Computed values

Al2GeO5 (Pnnm), interstitial Mn; DFT-r2SCAN; volume that one added Mn atom takes up -4.3 Å³; change of the cell's net moment with one Mn atom added 5 μB
YZr₂N₃ (I4/mmm), Mn in an interstitial position (Mnᵢ); DFT-r2SCAN; volume that one added Mn atom takes up 16.0 Å³; change of the cell's net moment with one Mn atom added 0.00 μB
Ba₂NiUO₆ (Fm3̄m), Mn in an interstitial position (Mnᵢ); r²SCAN+U; volume that one added Mn atom takes up 29.4 Å³; change of the cell's net moment with one Mn atom added 5 μB
Zr₂GeN (P6₃/mmc), Mn in an interstitial position (Mnᵢ); DFT-r2SCAN; volume that one added Mn atom takes up 11.9 Å³; change of the cell's net moment with one Mn atom added 1.54 μB
MgMo2O7 (P21/c), interstitial Mn; DFT-r2SCAN; volume that one added Mn atom takes up -8.8 Å³; change of the cell's net moment with one Mn atom added 3.17 μB